We ran r2SCAN ΔSCF on an O atom (of a hydroxyl; neighbours Ga at 2.15 Å (which has 5 O), In at 2.19 Å (6 O), In at 2.27 Å (3 O); H at 0.969 Å; 0.97 Å from the defect) at interstitial H (charge -1; as a hydroxyl; nearest metals In at 2.6 Å, Ga at 2.6 Å, In at 2.6 Å, Ga at 2.9 Å and Ga at 3.3 Å) in amorphous In-Ga-Zn oxide (In:Ga:Zn = 1:2:1) (remark: a learned potential made the glass; metals trap two of the electrons, and in HSE06 such forms are almost never as stable as charge +1; includes a lasting rearrangement of the glass; without the cell's charged background, about 0.2 eV higher per unit of positive charge) and found that its O 1s core-level shift (CLS) from the mean O binding energy in the pristine film is 1.45 eV.